DFT results

Within PBEsol, monoclinic lead strontium calcium telluride (Pb$_{2}$SrCaTe$_{4}$) (P2/m, no. 10) is found to have an effective mass of electrons of 0.19 mₑ. Within HSE06, orthorhombic CsRbAg$_{2}$SSe (Amm2, no. 38) is found to have an effective mass of electrons of 0.46 mₑ. Within MS-PBEl, Nb2MoO8 (Cmm2) (at 5 GPa) is found to have an effective mass of electrons of 1.41 mₑ. Within LDA, monoclinic C$_{20}$H$_{12}$F$_{2}$N$_{4}$O$_{4}$ (C2/c, no. 15) (+1% biaxial strain in the (100) plane) (remark: doubtful) is found to have an effective mass of electrons of 8.52 mₑ. triclinic C$_{15}$H$_{30}$InN$_{3}$O$_{3}$S$_{3}$ (P-1, no. 2) was studied in LDA (remark: doubtful), where its effective mass of electrons equals 5.60 mₑ. trigonal tin cadmium selenide (SnCdSe$_{2}$) (P3m1, no. 156) was studied in r²SCAN, where its effective mass of electrons equals 0.91 mₑ. Within r²SCAN+D3(BJ)-ATM, orthorhombic C$_{2}$N$_{2}$S (Pbca, no. 61) (+3% biaxial strain in the (100) plane, other dimensions held) is found to have an effective mass of electrons of 1.79 mₑ. InAl3STe5 (Cm) (at 1.5 GPa) was studied in r²SCAN (remark: doubtful), where its effective mass of electrons equals 0.26 mₑ. Within r²SCAN, monoclinic lead aluminate (P2$_{1}$/m, no. 11) is found to have an effective mass of electrons of 0.90 mₑ. Within vdW-DF-C09, monoclinic BaPbHgO$_{2}$Cl$_{2}$ (Cm, no. 8) is found to have an effective mass of electrons of 0.75 mₑ. rhombohedral H$_{4}$GeNBr$_{3}$ (R3, no. 146) was studied in rev-vdW-DF2 (remark: doubtful: it relaxed to a cell whose proportions differ from the given one's by over 8%), where its effective mass of electrons equals 0.39 mₑ. Within rev-vdW-DF2, triclinic CF$_{5}$NS$_{2}$ (P-1, no. 2) is found to have an effective mass of electrons of 2.79 mₑ.